Simulation summary

Task: estimate the WC result for Sr₂CaInC (P4/mmm).
Answer: computed band gap 0.00 eV

Task: estimate the DFT-r2SCAN result for KBaAs (P6₃/mmc).
Answer: mean electron effective mass 0.35 electron masses

Q: What does PET-MAD-S 1.6 (machine-learned potential) give for K₂HfWO₆ (Fm-3m)?
A: The lowest optical phonon at the zone centre (negative if imaginary) is 124.1 cm⁻¹, the mean lattice thermal conductivity at 300 K is 10.40 W/(m K) and the mean lattice thermal conductivity at 300 K with a single isotope of each element is 10.49 W/(m K).

Q: What does HSE06+D3 give for Ca₃At₄I₂ (P-1)?
A: The volume is 44.0 Å³ per atom.

Q: What does PET-MAD-S 1.6 (machine-learned potential) give for SrLaAu₂P₂ (P-3m1)?
A: The bulk modulus is 68 GPa.

Task: estimate the DFT (LDA) result for Au7Cu (Fm-3m).
Answer: volume 16.1 Å³ per atom

Task: estimate the DFT-r2SCAN result for BeCd₃Te₄ (P-43m).
Answer: lattice constant a 6.328 Å, density 5.613 g/cm³, mean distance to the nearest neighbour 2.622 Å and mean distance from Cd to its 4 nearest neighbours 2.831 Å

Q: What does DFT-PBEsol give for SrCu2O2 (I41/amd)?
A: The lowest optical phonon at the zone centre (negative if imaginary) is 51.95 cm⁻¹.